DFT results

Task: estimate the r²SCAN on HSE06 geometries result for the point defect N_Ge in diamond-cubic germanium (at the measured lattice, charge 0, spin 1/2, about C3v symmetry, nucleus: Ge with 1 N at 2.10 Å and 3 Ge at 2.50 Å, 3.44 Å from the atom with the most spin) (remark: probably depends on the cell's size; sensitive to the k-mesh; rough, as it's sensitive to the k-mesh; the isotropic part lacks core polarization).
Answer: isotropic component of the germanium-73 hyperfine tensor -4.91 MHz and uniaxial part (A∥ − A_iso)/2 of the Ge-73 hyperfine tensor -2.22 MHz

Task: estimate the r²SCAN on HSE06 geometries result for a vacancy of Ge in rutile GeO2 [P42/mnm] (charge -1, spin 1/2, about Cs symmetry, nucleus: Ge with 6 O at 1.73 to 2.03 Å, 2.86 Å from the atom with the most spin) (remark: the state is in doubt; the isotropic part lacks core polarization).
Answer: isotropic component of the germanium-73 hyperfine tensor 4.91 MHz and uniaxial part (A∥ − A_iso)/2 of the Ge-73 hyperfine tensor 0.16 MHz

Q: What does PBEsol on HSE06 geometries give for a vacancy of Ge next to a vacancy of Si in zinc-blende SiGe [F-43m] (an ordered alloy, charge -2, spin 1, about Cs symmetry, nucleus: Ge with 3 Si at 2.41 to 2.44 Å, 3.41 Å from the atom with the most spin) (remark: not a gapped ground state in this method; the isotropic part lacks core polarization)?
A: The isotropic component of the germanium-73 hyperfine tensor is -80.4 MHz and the uniaxial part (A∥ − A_iso)/2 of the Ge-73 hyperfine tensor is -3.40 MHz.